Calculated properties

skippenite (Bi₂Se₂Te), 2D sheet, thickness 1 layer | PBEsol+D3(BJ) | CBM depth below vacuum: 4.59 eV
La3ScGe3 (space group P-6m2) | PET-OMAD-S (machine-learned potential) (remark: doubtful: it relaxed to a cell whose proportions differ from the given one's by over 8%; without LO-TO splitting) | maximum zone-center phonon frequency (no LO-TO splitting): 213 cm⁻¹
RuPd₂NiGe₂ (space group P4̄m2) | PET-OMat-S (machine-learned potential) | formation enthalpy: -0.32 eV per atom
LaB₂O₄Br (space group P1̄) | PBE | directionally averaged hole effective mass (harmonic mean): 1.565 m_e
Sc4AlN5 (space group I4/mmm) | PBE | formation enthalpy: -1.70 eV per atom
MgZnSe₂ (space group P4/mmm), (110) surface plane, slab thickness = 8.2 Å | PBE | density of states within about 0.2 eV of the Fermi energy: 0.101 states/eV per atom
La₂FeAlO₆ (space group R3̄), neutral missing aluminum atom (v_Al), 40-atom host supercell | B3LYP (remark: not the ground state; doubtful) | calculated widest gap in the density of states around EF: 2.717 eV
monoclinic copper(II) fluoride, (010) surface plane, slab thickness = 7.0 Å | PBE (remark: doubtful) | density of states within about 0.2 eV of the Fermi energy: 1.271 states/eV per atom
TaN (tantalum nitride) (space group P6̄2m), (101̄0) surface plane, slab thickness = 7.5 Å | AM05 | work function φ: 3.84 eV; vs experiment: TaN (phase not stated): work function 4.3 eV (film, approximate, gate metal)
alpha-cristobalite silica (space group P4₃2₁2), (001) surface plane, slab thickness = 5.3 Å | PET-MAD-S 1.6 (machine-learned potential) | surface energy σ: 2.22 J/m^2; vs experiment: SiO2 (phase not stated): mean surface energy 0.287 J/m²
Sn₂Ge₂Te₃Se, 2D sheet | PBEsol | alloy formation energy referenced to the corresponding SnGeSe₂ and SnGeTe₂ sheets: 18.32 meV atom⁻¹
Ca₂N (dicalcium nitride) (space group R3̄m), (112̄0) surface plane, slab thickness = 5.4 Å | PBE | density of states within about 0.2 eV of the Fermi energy: 0.626 states/eV per atom
cubic zinc selenide, (110) surface plane, slab thickness = 10.0 Å | PBE | calculated direct band gap: 1.727 eV; vs experiment: bulk ZnSe (F-43m): band gap 2.58 eV (298 K, direct)
vanadium dioxide(R), (001) surface plane, slab thickness = 4.2 Å | vdW-DF-cx | magnetic moment per atom: 0.11 μB per atom
rock-salt lead telluride, mercury at the lead position (Hg_Pb), 1 in every 16 substituted | PBE | calculated energy of the lowest unoccupied state relative to the highest occupied state: 0.043 eV
InGaAl₂N₄ (space group Cm), magnesium at the aluminum position (Mg_Al) (site 2 of 4), 1 in every 8 substituted | HSE06 (remark: doubtful) | total spin magnetic moment of the cell: 0.500 Bohr magnetons | maximum site-projected spin moment: 0.117 Bohr magnetons
FeSe (iron(II) selenide), (101̄0)-cut slab, ≈10 Å thick, Se → S substitution at the outermost Se sites | LDA | magnetic moment per atom: 1.05 μB per atom
Ti₂GeSi₃ (space group P2), niobium at the titanium position (Nb_Ti) (next to 2 Ge and 8 Si), doped with 25% niobium | PBE | density of states within about 0.4 eV of the Fermi energy: 0.289 states/eV per atom
Ge₂Sb₂S₅ (space group P3̄m1), 2D sheet, 2-layer slab | r2SCAN+rVV10 | cleaving energy: 0.30 J/m^2
Li₂AuGa (space group F4̄3m), silicon at the gallium position (Si_Ga), 1 in every 8 substituted | r2SCAN | density of states within about 0.4 eV of the Fermi energy: 0.283 states/eV per atom
Co₂Ni₂Cu (space group R3̄m), (101̄1) surface plane, slab thickness = 4.2 Å | PBEsol | surface energy σ: 2.66 J/m^2
2H-molybdenum disulphide, niobium at the molybdenum position (Nb_Mo), 1 in every 8 substituted | PBE+D3(BJ) | lattice parameter along the a axis: 3.175 Å | c-axis lattice parameter: 11.91 Å | average of the 6 shortest interatomic distances from the doping site: 2.430 Å | lattice volume change on a per-atom basis: 0.354 %
B11 TiAu | r2SCAN | density of states within about 0.4 eV of the Fermi energy: 0.545 states/eV per atom
NbTi₃O₈ (space group Cmmm), neutral hydrogen in an interstitial position (Hᵢ), 24-atom cell, μi = μi(pure element) | BLYP (remark: doubtful: it includes the strain energy of another functional's geometry) | defect formation energy: 0.98 eV